Calculations on the reaction Co(tmeda)(CH3)Cl* → Co(tmeda)Cl* + CH3* on Co(0001) (tmeda: tetramethylethylenediamine) with harmonic transition-state theory on rev-vdW-DF2 (remark: this method missed its lab check on barriers; only an estimate, as no saddle converged) yield a log10 of the forward rate constant in s⁻¹ (200 °C) of 7.3, a log10 of the forward rate constant in s⁻¹ (300 °C) of 8.2 and a log10 of the forward rate constant in s⁻¹ (400 °C) of 8.8.
Calculations on the band of the O-H stretch of hydrogen-bonded OH bonded to Si (the 2nd highest in wavenumber of 4 such; one mode per cell) at the reacting site before the step Si-O-H* + HfCl4 → Si-O-HfCl3* + HCl (earlier: SiCl4 binds at O-H and loses Cl as HCl, then H2O replaces the grafted group's Cl with OH, releasing HCl (three times)) on SiO2(101) (α-cristobalite, 4.9 single silanols/nm²) (1.6 nm² cell) with rev-vdW-DF2 yield a mean length of the stretching bonds of 0.987 Å.
Calculations on a surface F atom (bonded to Si, and to Ta of the adsorbate; level with the adsorbate-free surface's top heavy atom) beside intact adsorbed TaCl5 on β-Si3N4(0001) with 6.0 F and 6.0 NH per nm² (coverage 0.67 per nm²) with r2SCAN on r2SCAN+rVV10 geometries yield a Bader charge of F (ground state) of -0.87 e and a Bader charge of F (with the core hole, counting its charge) of -0.08 e.
With DFT-r2SCAN, we obtain for Ir migration by the vacancy mechanism in VN in P-6m2 (on N's site, paired with a vacancy of N) a Bader charge of Ir (in the lowest state) of -0.75 e, a magnetic moment of Ir (in the lowest state) of 0 μB, a relaxation volume (in the lowest state) of 12.9 Å³, a shortest Ir-V distance (in the lowest state) of 2.25 Å and a shortest Ir-N distance (in the lowest state) of 2.29 Å.
With non-spin-polarized r2SCAN+rVV10//rev-vdW-DF2 in VASP, we obtain for the reaction Zr(CH3CH(CH2)CH3)Cl3* → ZrCl3* + CH3CH(CH2)CH3* on D023-ZrAl3(110) (remark: the same calculation in rev-vdW-DF2 missed its lab check; these minima needn't be the lowest) a forward barrier from the local minimum just before the transition state of 0.616 eV and a reverse barrier from the local minimum just after the transition state of -0.011 eV.
Calculations on C on O's site next to Ge on Ga's site in beta-Ga2O3 in C2/m (in its lowest form at each charge) with DFT-r2SCAN (remark: the supercell may bias an open shell's anisotropy; not checked against measurements) yield a slope of the formation energy with tensile biaxial strain in the (001) plane (charge 0) of -114 meV/% and a slope of the formation energy with tensile strain under uniaxial stress along [100] (charge 0) of -20 meV/%.
Calculations on Ir migration by the vacancy mechanism in Ta2AlC in P63/mmc (on Al's site, paired with a vacancy of Al) with RPBE on r2SCAN geometries (remark: the same calculation in r2SCAN missed its lab check; diffusion in real samples may be far faster) yield an activation energy of diffusion with equilibrium vacancies (against bulk Al) of 3.56 eV.
Calculations on grain-boundary diffusion of Re along the Σ11 (113)[1-10] symmetric tilt boundary of fcc Ir with DFT-PBEsol (remark: the same calculation in r2SCAN missed its lab check) yield a migration barrier of the pair of substitutional Re and a vacancy on Ir sites (along [1-10]) of 1.63 eV and a migration barrier of the pair of substitutional Re and a vacancy on Ir sites (along [33-2]) of 3.22 eV.
With r2SCAN + T-matrix and Boltzmann transport, we obtain for tungsten incorporated on the germanium sublattice in zinc-blende GeSi in F-43m (ordered model, charge -2, no free-carrier scattering, 1e20 defects/cm³) (remark: this method missed its lab check on dopants that give free carriers; the real, disordered material conducts heat much less well) a reduction of the lattice thermal conductivity at 300 K of 67 % and an added thermal resistivity at 300 K of 16 m K/kW.
Calculations on the reaction SiH3CH3* → CH3* + SiH3* on Si-terminated NiSi2(111) precovered with 15.6 Ni per nm² (1.15 nm² cell) with r2SCAN+rVV10//rev-vdW-DF2 (remark: the same calculation in rev-vdW-DF2 missed its lab check on clean surfaces' barriers) yield an activation barrier from the adsorbed reactant of 0.76 eV, a reverse activation barrier from the separately adsorbed products of 0.62 eV and an energy of the transition state relative to the gas-phase reactant of -1.20 eV.
Calculations on C on Al's site in Ga7AlAs8 in F-43m (an ordered alloy) with DD-RSH-CAM yield a distance from the C atom to its nearest neighbour, As (charge +1) of 2.10 Å, a displacement of the C atom from the lattice site (charge +1) of 0.01 Å, a distance from the C atom to its nearest neighbour, As (charge 0) of 2.12 Å, a displacement of the C atom from the lattice site (charge 0) of 0.01 Å, a distance from the C atom to its nearest neighbour, As (charge -1) of 1.98 Å and a displacement of the C atom from the lattice site (charge -1) of 1.11 Å.
With DFT-r2SCAN, we obtain for an O atom (bonded to 3 In and 1 Zn; 3.37 Å from the defect) at an O vacancy (charge 0; the missing O was bonded to 2 In and 2 Zn; nearest metals In at 1.6 Å, Zn at 1.9 Å, In at 2.2 Å, Zn at 2.7 Å and In at 3.8 Å) in amorphous oxide of In and Zn in the atomic ratio 5:1 (remark: such values missed their lab check; a learned potential made the glass; it may ionize in a larger cell; the sign means little, as η is near 1) a quadrupole coupling C_Q of ¹⁷O of 2.79 MHz and a field-gradient asymmetry η of 0.95.
With DFT-PBEsol, we obtain for the band of the Si-H stretch of SiH bonded to three Si (6 modes per cell) at the reacting site before the step Si-H* + Ru(EtCp)(dmpd) → Si-Ru(EtCp)* + Hdmpd (dmpd = 2,4-dimethylpentadienyl) on Si(100)-(2×1), with one H on each dimer atom (1.2 nm² cell) (remark: not checked against measurements) an infrared intensity (per cell, field normal to the surface) of 82 km/mol.
Calculations on a threefold-coordinated Si atom with one dangling bond and three Si neighbours, near the interface between HfO2 and Si(001) (0.7 Å into the Si from interface 2, the lower (001) face of Si against HfO2, total charge 0, reaction: Si• + H2S → Si-SH + H) with r2SCAN+rVV10 (remark: one path at one site in one model; the released atom ends up bonded, not free; the reactants have a lower arrangement; not checked against measurements) yield an energy of the initial state relative to the neutral dangling bond alone and H2S in the gas of -0.19 eV.
Calculations on the SiH(CH3)3 + SiCl(CH3)3 → SiHCl(CH3)2 + Si(CH3)4 TS (ligand exchange, gas phase) (singlet path, step 2 of 2) with ωB97X-D3(BJ) yield a magnitude of the imaginary frequency of 173 cm-1, a H-Cl distance (additional bond between the two reactants) of 1.96 Å, a H-Cl Mayer bond order (additional bond between the two reactants) of 0.21 and a total Hirshfeld charge on the first reactant's atoms of 0.20 e.
Calculations on a Ga atom (bonded to 5 O at 1.90 to 1.98 Å) in a-InGaZnO (In:Ga:Zn = 1:3:6) (defect-free, quenched sample 6) with HSE06 on r2SCAN geometries (remark: such values missed their lab check; a learned potential made the glass) yield a quadrupole coupling C_Q of ⁷¹Ga of 7.5 MHz.
Calculations on a Hf atom (bonded to 6 O at 2.02 to 2.16 Å; 2.4 Å from the defect's centre; 3.9 Å into the orthorhombic Hf0.5Zr0.5O2 from the interface) at an O vacancy (charge +2; 4.5 Å into the orthorhombic Hf0.5Zr0.5O2 from the interface) in a stack of Hf0.5Zr0.5O2 (orthorhombic, (100) orientation) on SiO2 (amorphous) with r2SCAN ΔSCF on HSE06 geometries (remark: atoms' shifts narrowly missed their lab check; one small model of the interface; the alloy is an ordered stand-in; includes a wider rearrangement of the stack; the frozen core made Hf's shifts 21% too large in test molecules) yield a core-level Hf 4f binding-energy shift (relative to the mean line inside the orthorhombic Hf0.5Zr0.5O2 without the defect) of 0.29 eV.
Calculations on the reaction H2S → SH* + H* (dissociative adsorption) on pristine GaN(10-10) surface (0.99 nm² cell) with rev-vdW-DF2//r2SCAN+rVV10 (remark: not checked against measurements) yield a reaction energy (from the separated reactants to the product) of -2.62 eV.
With r2SCAN+rVV10, we obtain for a surface Al atom (bonded to 4 O, and to O of the adsorbate; 1.5 Å below the adsorbate-free surface's top heavy atom) beside intact adsorbed acetylacetone (enol) on hydroxylated α-Al2O3(0001) (5.1 terminal OH/nm², 5.1 bridging OH/nm²) (coverage 0.73 per nm²) (remark: a bond of the surface opens) a shortest bond length Al-O of 1.76 Å, a longest bond length Al-O of 1.97 Å and a bond length Al-O (to the adsorbate) of 1.85 Å.
With HSE06 on r2SCAN+rVV10 geometries, we obtain for wurtzite GaN co-doped with Ca (16.7% of cation sites) and Zr (16.7% of cation sites) ((0001) film at -2% biaxial strain, one quasi-random Ga32Ca8Zr8N48 cell, lowest unconstrained path found for polarization reversal in 48 formula units) a calculated band gap (at the transition state) of 2.6 eV.
Calculations on the etch step PF3(g) → F (on 3 Y) + PF2 (on 1 O and 1 Y) (PF3 breaking its P-F bond) on bare (111)-oriented bixbyite Y2O3 surface (1.94 nm² cell) with r2SCAN+rVV10 yield a highest occupied level of the slab (before the step, relative to vacuum) of -5.72 eV, a lowest unoccupied level of the slab (before the step, relative to vacuum) of -2.22 eV and a change in the cell's outward dipole (with the products adsorbed, from the surface before the step) of -0.21 e Å.
Calculations on the fluorine-niobium pair (F_O–Nb_Zr) in m-ZrO2 (charge +1, spin 1/2, on the O site with 3 Zr at a mean 2.09 Å, about C1 symmetry, nucleus: Zr with 7 O at 2.05 to 2.31 Å, 3.5 Å from the atom with the most spin) with DD-PBE0 on HSE06 geometries (remark: not checked against measurements) yield a quadrupole coupling eQVzz/h of ⁹¹Zr of -27.6 MHz.
With transition-state theory on rev-vdW-DF2//r2SCAN+rVV10, we obtain for the ligand transfer F* + SnCl4 → Cl* + SnFCl3, which hands Cl to a top Hf atom (originally bonded to 6 F) on HfF4(100) (1.52 nm² cell) (remark: r2SCAN+rVV10 missed its lab check on barriers; a higher saddle may lie on the way; the products lie above the transition state) a log10 of the rate of crossing the barrier in s⁻¹ (from the gas at 1 Torr, per free site, 150 °C) of -0.9, a log10 of the rate of crossing the barrier in s⁻¹ (from the gas at 1 Torr, per free site, 250 °C) of -0.7, a log10 of the rate of crossing the barrier in s⁻¹ (from the gas at 1 Torr, per free site, 350 °C) of -0.6, a log10 of the rate constant of crossing the barrier in s⁻¹ (from the adsorbed state, 150 °C) of 6.3, a log10 of the rate constant of crossing the barrier in s⁻¹ (from the adsorbed state, 250 °C) of 7.4 and a log10 of the rate constant of crossing the barrier in s⁻¹ (from the adsorbed state, 350 °C) of 8.1.
Calculations on Au migration by the vacancy mechanism in NbSi2 in P6222 (on Si's site, paired with a vacancy of Si) with PBEsol on r2SCAN geometries (remark: not checked against measurements; activation energies built on it missed their lab check) yield a migration barrier (along [001]) of 0.86 eV, a upper bound on the migration barrier (in all three dimensions) of 1.01 eV and a top of the highest hop in which the guest moves (above the lowest guest-vacancy pair) of 0.70 eV.